We ran DFT-PBEsol on W4Mn3 (R-3m) and found that its ΔEf is 0.14 eV/atom.